The band of the symmetric Mo-Cl stretch of Cl bonded to Mo (one mode per cell) at the reacting site after the step N-H* + MoCl5 → N-MoCl4* + HCl on (0001) surface of β-Si<sub>3</sub>N<sub>4</sub> bearing 6.0 NH<sub>2</sub> and 6.0 NH per square nanometer (1.5 nm² supercell) was studied in r2SCAN+rVV10 (remark: not checked against measurements; other bonds also changed, which the equation doesn't show; the product may have lower forms; less sure, as it couples to atoms that were held), where its I<sub>IR</sub> per cell (E ⊥ surface) equals 9.6 km/mol.
The band of the bend of OH bonded to Si (mixed with the Si-O stretch of OH bonded to Si; motion of the slab's own bonds; the lower in wavenumber of 2 such; 4 modes per cell) at the reacting site before the step O-MoOCl3* + H2O → O-MoOCl2(OH)* + HCl (earlier: MoOCl4 binds at O-H and loses Cl as HCl) on hydroxylated (101) face of α-cristobalite SiO<sub>2</sub> with 4.9 OH nm⁻² present as single silanols (1.6 nm² supercell) was studied in PBEsol (remark: not checked against measurements), where its I<sub>IR</sub> per cell (E ⊥ surface) equals 110 km/mol.
The band of the scissor of BH2 bonded to C and Si (one mode per cell) at the reacting site after the step BH3(g) → BH2* + H* (at the two atoms of one dimer (bare Si and bare C)) on clean (2 × 1) Si(001) surface (2.4 nm² supercell) was studied in rev-vdW-DF2 (remark: not checked against measurements; the product may have lower forms), where its I<sub>IR</sub> per cell (E ⊥ surface) equals 9.1 km/mol.
The band of the O-H stretch of weakly hydrogen-bonded OH bonded to Ga (one mode per cell) at the reacting site before the step O-H* + SiMe3(NMe2) → O-SiMe3* + HNMe2 on OH-terminated amorphous InGaZnO<sub>4</sub> (6.9 OH nm⁻²) (1.2 nm² supercell) was studied in PBEsol (remark: not checked against measurements; one small patch, and a learned potential made the glass), where its I<sub>IR</sub> per cell (E ⊥ surface) equals 0.0 km/mol.
Within rev-vdW-DF2, the band of the C-H stretch of CH3 bonded to In and Mo (the higher in wavenumber of 2 such; one mode per cell) at the reacting site after the step InMe3 → InMe2* + Me* on bare Mo(110) (1.1 nm² cell) (remark: not checked against measurements; the product may have lower forms) is found to have an I<sub>IR</sub> per cell (E ⊥ surface) of 5.3 km/mol.
Within rev-vdW-DF2, the band of the O-H stretch of hydrogen-bonded OH bonded to two Hf (the lower in wavenumber of 2 such; one mode per cell) at the reacting site after the step O-H* + (O)2HfCl2* → (O)3HfCl* + HCl (earlier: HfCl4 binds at O-H and loses Cl as HCl, then the grafted group loses Cl as HCl to another O-H; one surface proton had also moved) on hydroxylated monoclinic HfO<sub>2</sub>(001) slab carrying 7.6 bridging OH groups per square nanometer (1.1 nm² supercell) (remark: not checked against measurements; the product may have lower forms) is found to have an I<sub>IR</sub> per cell (E ⊥ surface) of 2.8 km/mol.
Within PBEsol, the band of the Al-O stretch of OH bonded to two Al (3 modes per cell) at the reacting site after the step O-H* + HfI4 → O-HfI3* + HI on hydroxylated (0001) surface of α-Al<sub>2</sub>O<sub>3</sub> at a bridging OH coverage of 15.3 nm⁻² (1.4 nm² supercell) (remark: not checked against measurements; the product may have lower forms; less sure, as it couples to atoms that were held; rough, from few k-points) is found to have an IR intensity per cell summed over both in-plane directions of 410 km/mol.